Simulation summary

hydroxyl-covered hexagonal La<sub>2</sub>O<sub>3</sub>(0001) bearing 10.0 OH groups per square nanometer, N atom (in C6H18N3Ti; bonded to 2 C and Ti; accepting an H bond from O; one of 3 alike) of the adsorbed product of the step O-H* + Ti(NMe2)4 → O-Ti(NMe2)3* + HNMe2, coverage = 0.83/nm2 / r2SCAN+rVV10 (remark: one of several forms of this termination; the surface is metastable, as it has a lower form; the product may have lower forms) / length of the N–C bond 1.45 angstrom / length of the N–Ti bond 1.99 angstrom / H···acceptor distance of the hydrogen bond accepted from O 1.93 angstrom / vertical position with respect to the top non-H surface atom prior to adsorption 2.3 angstrom
wurtzite zinc(II) oxide, Mg–Ag defect pair (Mg<sub>Zn</sub>–Ag<sub>Zn</sub>), charge 0, spin 1/2, about C1 symmetry, nucleus: Ag with 4 O at 2.08 to 2.29 Å, part of the defect and with the most spin / r2SCAN on HSE06 geometries (remark: transition-metal guests' couplings missed their lab check; the orbital term is left out, and may be large) / isotropic ¹⁰⁷Ag hf constant 38.1 MHz / (A<sub>∥</sub> − A<sub>iso</sub>)/2 for ¹⁰⁷Ag -21.2 MHz